- O interstitial in amorphous In-Ga-Zn-O (In:Ga:Zn = 3:2:1), site-averaged value: HSE06 (relaxed in HSE06) (remark: a learned potential made the glass; not checked against measurements, and a related check on crystals missed) U_eff -0.79 eV
- gas-phase reaction Mo(CO)5 + SiH3OH → MoH(OSiH3)(CO)5, second reactant: a molecular model of a lone silanol, in its smallest model; surface modeled: silica: PW6B95-D3(BJ)//ωB97X-D3(BJ) (remark: not checked against measurements) enthalpy change of the reaction at 298 K 9.6 kJ mol⁻¹
- nitrogen at a Σ5 coincidence-site-lattice symmetric tilt boundary in fcc Cu, (310) plane and [001] tilt axis, interstitial segregant, 4.95 atoms/nm² of boundary: LAK + Landauer transport (remark: the same calculation in r2SCAN missed its lab check on pure metals' clean boundaries; may not be converged) ΔRA relative to the clean boundary 0.827 fΩ m², resistance–area product (RA) 0.984 fΩ m², average electron reflection coefficient 52.9 %, ballistic Landauer conductance per unit area 0.5371 ×10¹⁵ S/m²
- a parallel bilayer of GaS on H-MoTe2 in AbA BccB stacking, sites lettered from the bottom, anions in capitals, strained to a common lattice: r2SCAN+rVV10 (remark: not checked against measurements) spacing of the atomic planes bounding the van der Waals gap 3.374 angstrom, electrostatic potential jump from the vacuum below to the vacuum above 6.1 mV, rigid-layer shear mode frequency 15.9 1/cm, layer-breathing phonon frequency with the layers treated as rigid 26.9 1/cm, net electron gain of the top layer from the bottom layer 0.52 ×10¹² cm⁻²